Simulation summary

Q: What does DFT-PBE give for TaNiAs in Pnma?
A: The largest on-site spin moment is 0.000 μB.